DFT results

formula, space group, system, theory, remark, result
ReO3-type tungsten trioxide, -, +2.25% [001]/[110] shear strain, r2SCAN, without LO-TO splitting, highest-frequency Γ mode without LO–TO splitting 591 cm⁻¹
Li3Tl intermetallic, Fm-3m, "(111) biaxial strain, ε = -0.5%", HISS, -, wavenumber of the lowest-lying optical phonon at the Brillouin zone centre (negative if imaginary) 185.2 cm⁻¹